Computed values

| Compound | Space group | Case | Theory | Remark | ΔH_f [eV atom⁻¹] |
|---|---|---|---|---|---|
| MoWTe4 | - | 2D form | GGA-PBE | - | -0.1 |
| YPd2Sb2 | P4/nmm | - | GGA-PBEsol | doubtful: it includes the strain energy of another functional's geometry | -0.7 |